At the DD-r2SCANH level, N replacing O (N_O) (site 3 of 4) in strontium tetraborate in Pmn21 (1/28 substitution) shows a theoretical energy gap between occupied and unoccupied states of 5.350 eV, a net spin magnetization integrated over the cell of 1 μB and a maximum local spin moment of 0.532 μB.
According to DFT (r2SCAN), the (001) face of Co2Sc5 in C2/c (d_slab = 9.5 Å) has a workfunction of 3.34 eV.
At the PBEsol+SOC level, the (100) face of Co3Si in I4/mmm (d_slab = 3.5 Å) shows a near-Fermi-level density of states (DOS, window half-width ≈ 0.2 eV) of 1.665 states/eV per atom, a maximum local spin moment of 1.722 μB and a largest magnitude of the atomic orbital moment μL of 0.105 μB.
At the MGGAC level, the (100) face of GaNiPdMn in I-4m2 (d_slab = 9.5 Å) shows a near-Fermi-level density of states (DOS, window half-width ≈ 0.2 eV) of 0.513 states/eV per atom, a spin polarisation near the Fermi level of -14.85 % and a maximum local spin moment of 4.348 μB.
At the r2SCAN+D3(BJ) level, a two-dimensional crystal of Sc2PTe2 in R-3m (3 layers thick) shows a workfunction of 5.69 eV.
According to DFT-PBEsol, RuLaBa2O6 in P-1 (remark: not the ground state) has a cell length a of 5.962 Å, a cell length b of 5.969 Å and a cell parameter along the c axis of 6.013 Å.
According to r2SCAN+SOC, Nb7TaC4 in Cm (two dopants in close proximity) has a near-Fermi-level density of states (DOS, window half-width ≈ 0.4 eV) of 0.344 states/eV per atom.
At the PET-MAD-S 1.6 (machine-learned potential) level, YSc5P6 in C2/m shows a VRH shear modulus G of 70.71 GPa, a Hill Young's modulus EH of 169.6 GPa, an isotropic Poisson ratio (VRH) of 0.199, a longitudinal sound velocity vl (polycrystalline) of 7.296 km s⁻¹, a polycrystalline transverse sound velocity of 4.470 km s⁻¹ and a Debye temperature (elastic) of 545.5 K.
At the HSEsol level, a neutral vacancy on the Ge sublattice (V_Ge) in Ni5GeSi in P4/mmm (28-atom supercell) shows a near-Fermi-level density of states (DOS, window half-width ≈ 0.4 eV) of 0.548 states/eV per atom.
According to DFT (r2SCAN), the (001) face of RhLaSi in P213 (d_slab = 12.7 Å) has an average nearest-neighbor distance of 2.528 Å, a height difference between the highest and lowest nuclei in the film of 11.70 Å and a minimum atomic pair distance r_min of 2.289 Å.
At the TM level, a neutral vacancy on the Cr sublattice (V_Cr) in chromium disulfide in R3m (48-atom supercell) (remark: doubtful) shows a theoretical energy gap between occupied and unoccupied states of 0.000 eV.
According to hybrid DFT (HSE06), the neutral Ag self-interstitial (Ag_i) in Ag2Pd7Ca3 in C2/m (36-atom supercell, referenced to the pure elements) (remark: doubtful: it includes the strain energy of another functional's geometry) has a formation energy of 0.97 eV.
Experiment gives bulk Pb3Yb (L1_2, Pm-3m) a band gap of 0 eV (a metal, no gap). At the HISS+SOC level, the (111) face of Pb3Yb in Pm-3m (d_slab = 8.3 Å) shows a theoretical band gap Eg of 0.00 eV.
According to hybrid DFT (HSE06), Zr3Pb2BaO9 in C2 has an average distance from Pb to its 5 nearest neighbors of 2.600 Å and an average distance from Ba to its 5 nearest neighbors of 2.857 Å.
According to DFT (r2SCAN), Be2CdSe3 in Fdd2 has an enthalpy of formation of -0.83 eV atom⁻¹.
According to PBE0, PbLa4GeI4 in C2/m (remark: doubtful: it includes the strain energy of another functional's geometry) has a ΔE_mix vs. R-3m La2PbI2 and R-3m La2GeI2 of 7.492 meV atom⁻¹.